Calculated properties

| Formula | Symmetry | Functional | Remark | Result |
|---|---|---|---|---|
| P4/nmm SnO(001) on I-42d CuGaSe2(110) | - | r2SCAN+rVV10 | - | work of separation (WoS) 0.434 J m⁻²; minimum interfacial distance 2.57 Å; interface dipole barrier -0.939 eV |
| cubic KBr(100) with a cubic Fe(100) overlayer | - | r2SCAN+rVV10 | this method failed a lab check: work of separation | work of separation (WoS) 0.382 J m⁻² |
| hexagonal TaSi₂(0001) on a hexagonal AlN(112̄0) substrate, fit 2 | - | r2SCAN+rVV10 with HSE06 band edges | this method failed a lab check: a barrier's change between two metals on one substrate | n-type Schottky barrier 2.47 eV; p-type Schottky barrier 3.18 eV |
| Mg4 Na1 Os2 Rh18 Y13 Zr2 | P4/mmm | r2SCAN | - | G 48 GPa; Young's modulus 126 GPa |
| Fm-3m NbN(100) on Fm-3m MgO(100) | - | r2SCAN+rVV10 | - | minimum interfacial distance 2.59 Å; interface dipole barrier 0.598 eV |
| barium titanium tin oxide Ba₂TiSnO₆ | Amm2 | HSE06 | - | calculated band-gap energy 3.81 eV |
| ferroelectric orthorhombic HfO₂(100) with a tetragonal LiOH(001) overlayer | - | r2SCAN+rVV10 | - | work of separation (WoS) 1.08 J m⁻²; minimum interfacial distance 1.61 Å; interface dipole barrier -2.87 eV |
| tetragonal ZrO₂(100) with a cubic ZrB₁₂(100) overlayer, fit 3 | - | r2SCAN+rVV10 | this method failed a lab check: work of separation | work of separation (WoS) 1.99 J m⁻² |
| P4/nmm BiOI(001) on P-43m Cu3NbSe4(100) | - | r2SCAN+rVV10 with HSE06 band edges | - | VBO (BiOI − Cu₃NbSe₄) -1.87 eV; CBO (BiOI − Cu₃NbSe₄) -2.01 eV |
| P-3m1 MgCl2(0001) on P42/ncm AuBr(001) | - | r2SCAN+rVV10 | - | work of separation (WoS) 0.160 J m⁻²; minimum interfacial distance 3.45 Å; interface dipole barrier 0.0147 eV |
| orthorhombic SrSnO₃(001) with a cubic NiAl(110) overlayer | - | r2SCAN+rVV10 | this method failed a lab check: work of separation | work of separation (WoS) 1.97 J m⁻² |
| cubic YH₂(111) with a cubic TaC(100) overlayer | - | r2SCAN+rVV10 | - | work of separation (WoS) 2.07 J m⁻²; minimum interfacial distance 2.02 Å; contact potential across the interface 0.743 eV |